DFT results

(C₂H₆)(S₁₂) (space group No. 166) was studied in r2SCAN+rVV10, where its calculated band gap equals 2.46 eV.
Within HSE06, Ba3Ge4S (space group I4/mcm) is found to have a calculated band gap of 0.88 eV.
ordered In₀.₅Al₀.₅Cl₂ (space group No. 19) was studied in HSE06, where its calculated band gap equals 4.99 eV.
TlGa3F12 (space group R-3m) was studied in HSE06, where its calculated band gap equals 5.80 eV.
HfGe2O6 (space group P42/mnm) was studied in r2SCAN, where its calculated band gap equals 3.25 eV.
Ba₃VSe₅ (space group No. 140) was studied in HSE06, where its calculated band gap equals 1.26 eV.
BaCu₂TiS₄ (space group No. 40) was studied in HSE06, where its calculated band gap equals 2.37 eV.
K₃AgMg₄(PO₄)₄·4H₂O (space group No. 1) was studied in r2SCAN, where its calculated band gap equals 3.93 eV.
Li₂CuAs (space group No. 216) was studied in DD-r2SCANH with spin-orbit coupling, where its calculated band gap equals 1.37 eV.
Within optB86b-vdW, CaCu₂Te₂ (space group No. 166) is found to have a calculated band gap of 0.38 eV.
Ca₁₃Pb₂Ti₁₅Tc₂O₄₈ (space group No. 1) was studied in HSE06, where its calculated band gap equals 1.44 eV.
Within r2SCAN, W5Ge2 (space group I4/mmm) is found to have a calculated band gap of 0.00 eV.
AgS2 (space group P21/c) was studied in HSE06, where its calculated band gap equals 1.71 eV.
Within HSE06, RuP2O6 (space group C2/c) is found to have a calculated band gap of 3.63 eV.
Au2ThBr4Cl2 (space group P42/mnm) was studied in HSE06, where its calculated band gap equals 2.65 eV.
ordered Mg₀.₅Zn₀.₅S (space group No. 156) was studied in HSE06, where its calculated band gap equals 3.27 eV.
Within HSE06, HfZr₂O₆ (space group No. 61) is found to have a calculated band gap of 5.26 eV.
Within HSE06, Mg₉Te₂Se₅S₂ (space group No. 31) is found to have a calculated band gap of 2.32 eV.
Within r2SCAN, KScF₄ (potassium tetrafluoroscandate) (space group No. 63) is found to have a calculated band gap of 7.00 eV.
LaZr2VO8 (space group I-42m) was studied in HSE06, where its calculated band gap equals 3.97 eV.
ZrNb₂O₇ (space group No. 15) was studied in r2SCAN, where its calculated band gap equals 3.35 eV.
Within HSEsol, Ag₁₂Mg₅PdSi₆Se₂₄ (space group No. 5) is found to have a calculated band gap of 0.80 eV.
PbHfO4 (space group P21212) was studied in HSE06, where its calculated band gap equals 2.74 eV.
Within r2SCAN+rVV10, Ti₁₄V₈SiCH₃Se₄₂ (space group No. 143) is found to have a calculated band gap of 0.00 eV.